First-principles data

Within HSE06 ΔSCF on r2SCAN+rVV10 geometries, a surface Hf atom (bonded to 3 O and 4 F, and to O of the adsorbate; 2.2 Å below the adsorbate-free surface's top heavy atom) beside intact adsorbed O3 on fluorinated monoclinic HfO2(-111), with 18.3 F per nm² (coverage 0.76 per nm²) (remark: its lab check passed, but had no case like this; the surface is metastable, as it has a lower form; its calibration, in a metal, may not carry over; less sure for a transition metal in a compound) is found to have a Hf 4f7/2 binding energy (referenced to the vacuum level of the adsorbate-free surface, calibrated to one measured line) of 25.03 eV.